{"compound": "cubic BaAuGa", "space_group": "P2_13, #198", "system": "(201) face, Au-terminated, with Au and BaGa beneath", "method": "r2SCAN meta-GGA", "work function φ [eV]": 2.98}
{"compound": "cubic PoO2", "space_group": "Fm-3m, #225", "system": "Y substitutional on Po (YPo)", "method": "r2SCAN with HSE06 band edges", "remark": "further charges may be stable", "(+3/-1) defect level above the top of the valence band [eV]": 0.48, "(+3/-1) defect level below the bottom of the conduction band [eV]": 2.10}
{"compound": "orthorhombic BaCaMgSbP", "space_group": "Cmc2_1, #36", "system": "Ca vacancy (VCa), Δμ at the growth limit of lowest defect ΔH_f", "method": "r2SCAN+rVV10 with HSE06 band edges", "remark": "further charges may be stable", "defect formation energy at the valence band maximum (q = +3) [eV]": 3.61, "defect formation energy at the valence band maximum (q = +2) [eV]": 3.31, "defect formation energy at the valence band maximum (q = +1) [eV]": 4.01, "defect formation energy at the valence band maximum (q = 0) [eV]": 3.58, "defect formation energy at the valence band maximum (q = -2) [eV]": 4.03}
{"compound": "CaSnO3", "space_group": "R-3", "system": "O vacancy, in the growth that favours it most", "method": "r2SCAN with HSE06 band edges", "remark": "further charges may be stable", "defect formation energy at the valence band maximum (q = +2) [eV]": -3.62, "defect formation energy at the valence band maximum (q = +1) [eV]": -1.00, "defect formation energy at the valence band maximum (q = 0) [eV]": 1.88}
{"compound": "monoclinic TiGeO4", "space_group": "P2_1/c, #14", "system": "Pm substitutional on Ti (PmTi), Δμ at the growth limit of lowest defect ΔH_f", "method": "r2SCAN with HSE06 band edges", "remark": "further charges may be stable", "defect formation energy at mid-gap [eV]": 3.23}
{"compound": "Y8CoIn3", "space_group": "P63mc", "system": "(0001) surface, ending in Y over 3 Y", "method": "r2SCAN meta-GGA", "work function φ [eV]": 2.97}
{"compound": "monoclinic CuPt2S4", "space_group": "P2/m, #10", "system": "S vacancy (VS), Wyckoff position 2n (0.24, 0.5, 0.78)", "method": "HSE06 hybrid DFT", "(0/-1) defect level above the top of the valence band [eV]": 0.81, "(0/-1) defect level below the bottom of the conduction band [eV]": 0.10}
{"compound": "monoclinic SrGaTaO5", "space_group": "C2/c, #15", "system": "N substitutional on O (NO), 8f site at (0.1, 0.2, 0.6)", "method": "HSE06 hybrid DFT", "(+3/+2) defect level above the top of the valence band [eV]": 1.25, "(+3/+2) defect level below the bottom of the conduction band [eV]": 3.97, "(0/-1) defect level above the top of the valence band [eV]": 1.97, "(0/-1) defect level below the bottom of the conduction band [eV]": 3.25}
{"compound": "m-HfO2", "system": "Li–vacancy complex (Li_i–V_Hf)", "method": "HSE06 hybrid DFT", "remark": "the host may rearrange around v_Hf–Li_i(0); the host may rearrange around v_Hf(0)", "E_b (neutral defects, energy released on pairing) [eV]": 5.99}
{"compound": "tetragonal HfTiO4", "space_group": "I4_1/a, #88", "system": "H in an interstitial position (H_i), Δμ at the growth limit of lowest defect ΔH_f", "method": "r2SCAN with HSE06 band edges", "defect formation energy at the valence band maximum (q = +1) [eV]": -1.91, "defect formation energy at the valence band maximum (q = 0) [eV]": 1.97, "defect formation energy at the valence band maximum (q = -1) [eV]": 6.19}
{"compound": "pseudowollastonite (CaSiO3)", "space_group": "C2/c", "system": "N on O's site, site 8f at 0.11 0.33 0.12", "method": "r2SCAN with HSE06 band edges", "remark": "further charges may be stable", "emission FWHM at 300 K for electron capture in charge state 0 [eV]": 0.81}
{"compound": "AlCr2Se4", "space_group": "Fd-3m", "system": "(111) surface, ending in half a plane of Cr over Al", "method": "r2SCAN meta-GGA", "magnetic moment within the atomic spheres of the uppermost Cr atoms [μ_B]": 3.91}
{"compound": "alpha-Y2Si2O7", "system": "(01-1) face, terminated by 3 O, with O beneath", "method": "r2SCAN meta-GGA", "surface energy [J/m^2]": 1.09}
{"compound": "alpha-YSF", "system": "S interstitial (S_i), Δμ at the growth limit of lowest defect ΔH_f", "method": "r2SCAN with HSE06 band edges", "remark": "further charges may be stable", "defect formation energy at the valence band maximum (q = +4) [eV]": 2.06, "defect formation energy at the valence band maximum (q = +3) [eV]": 2.12, "defect formation energy at the valence band maximum (q = +2) [eV]": 2.37, "defect formation energy at the valence band maximum (q = +1) [eV]": 2.96, "defect formation energy at the valence band maximum (q = 0) [eV]": 3.78}
{"compound": "monoclinic Zr(PO4)F", "space_group": "C2/c, #15", "system": "F interstitial (F_i)", "method": "r2SCAN with HSE06 band edges", "number of unpaired electrons (q = +1)": 0.00, "number of unpaired electrons (q = 0)": 1, "number of unpaired electrons (q = -1)": 0.00}
{"compound": "diopside-type CaMgGe2O6", "system": "(001) face, O-terminated, with O, O and Ge beneath", "method": "r2SCAN meta-GGA", "energy of occupied surface states above the valence band maximum [eV]": 0.15, "energy separation of unfilled surface states below the conduction-band bottom [eV]": 0.21, "directionally averaged tensile surface stress [N/m]": 1.9}
{"compound": "orthorhombic Ca2SnO4", "space_group": "Pbam, #55", "system": "La substitutional on Ca (LaCa), Δμ at the growth limit of lowest defect ΔH_f", "method": "r2SCAN with HSE06 band edges", "defect formation energy at the valence band maximum (q = +1) [eV]": -2.68, "defect formation energy at the valence band maximum (q = 0) [eV]": 1.77, "defect formation energy at the valence band maximum (q = -1) [eV]": 6.55}
{"compound": "CuAu-ordered InGaP2", "space_group": "P-4m2, #115", "system": "(001) face, terminated by a half layer of Ga, with P beneath, from the bulk band edges", "method": "r2SCAN meta-GGA", "EA [eV]": 3.78}
{"compound": "tetragonal BaTiO3", "space_group": "P4mm", "system": "P on O's site, site 1b at 0.5 0.5 0.04", "method": "HSE06 hybrid DFT", "remark": "further charges may be stable; By its imaginary polar vibration the perfect crystal would distort at 0 K, and these numbers are for the undistorted form", "(+3/-1) defect level above the top of the valence band [eV]": 2.58, "(+3/-1) defect level below the bottom of the conduction band [eV]": 0.77}
{"compound": "chalcopyrite ZnSnAs2", "space_group": "I-42d", "system": "neutral Zn vacancy, Zn-rich", "method": "r2SCAN+rVV10", "unrelaxed formation energy E_f [eV]": 2.72, "net moment change [μ_B]": 0.0}
{"compound": "AlICl6", "space_group": "P21", "system": "interstitial Li, in equilibrium with the phases into which the crystal would decompose", "method": "r2SCAN+rVV10 with HSE06 band edges", "remark": "further charges may be stable", "defect formation energy at the valence band maximum (q = +1) [eV]": -0.41}
{"compound": "Ba2SrSnSe4", "space_group": "P2/m", "system": "(111) surface, ending in Ba2SrSnSe4 over Ba2SrSnSe4, from the bulk band edges", "method": "r2SCAN+rVV10", "EA [eV]": 2.15}
{"compound": "orthorhombic La2CuScTe5", "space_group": "Cmc2_1, #36", "system": "(001) face, terminated by a half layer of La, with Te beneath, from the bulk band edges", "method": "r2SCAN+rVV10", "VBM depth below vacuum [eV]": 3.99}
{"compound": "tetragonal InGaN2", "space_group": "I-42d, #122", "system": "Mg substitutional on In (MgIn), chemical potential limit: equilibrium with host decomposition phases", "method": "r2SCAN with HSE06 band edges", "defect formation energy at mid-gap [eV]": 1.08}